Task: estimate the r²SCAN result for CaAg₂Ge₂ (space group I4/mmm, #139) (remark: not checked against measurements).
Answer: spin-summed Fermi surface area 19.5 Å⁻², ⟨vF⟩ 9.35 ×10⁵ m/s and density of states at the Fermi level 0.268 states/(eV atom)

Task: estimate the LAK result for Li2MgIn (space group Fm-3m) (remark: not checked against measurements).
Answer: spin-summed Fermi surface area 26.3 Å⁻², ⟨vF⟩ 11.2 ×10⁵ m/s and density of states at the Fermi level 0.277 states/(eV atom)

Task: estimate the RPBE result for YCo₂B₂ (space group I4/mmm, #139) (remark: not checked against measurements).
Answer: spin-summed Fermi surface area 21.2 Å⁻², ⟨vF⟩ 5.20 ×10⁵ m/s and density of states at the Fermi level 0.318 states/(eV atom)

Task: estimate the TASK result for PtPb (space group P6₃/mmc, #194) (remark: not checked against measurements).
Answer: spin-summed Fermi surface area 30.0 Å⁻², ⟨vF⟩ 10.0 ×10⁵ m/s and density of states at the Fermi level 0.488 states/(eV atom)